| crystal | space group | case | theory | remark | activation energy of diffusion at a fixed vacancy concentration [eV] |
|---|---|---|---|---|---|
| RuAl (ruthenium monoaluminide) | Pm-3m, cubic | vacancy-mediated Cr diffusion, Al-site substitutional–vacancy pair, vacancy also on the Al site | PBEsol on r2SCAN geometries | the same calculation in r2SCAN missed its lab check; the vacancy wasn't relaxed in its final electronic state | 3.51 |
| ScAl | Pm-3m, cubic | vacancy-mediated Ru diffusion, starting from Ru_Sc + V_Sc, lowest-energy pair with Ru moved to the Al site | optB86b-vdW on r2SCAN geometries | the same calculation in r2SCAN missed its lab check; the whole cell distorts, so it may depend on the cell's size; may not be converged with the cell's size; an upper bound | 1.22 |
| ZrSi2 | Cmcm | Pd migration by the vacancy mechanism, on Zr's site, paired with a vacancy of Zr, axes c < a < b | PBEsol on r2SCAN geometries | the same calculation in r2SCAN missed its lab check | 3.68 |
| V2N (divanadium nitride) | P-31m, trigonal | vacancy-mediated In diffusion, V-site substitutional–vacancy pair, vacancy also on the V site | RPBE on r2SCAN geometries | the same calculation in r2SCAN missed its lab check | 2.16 |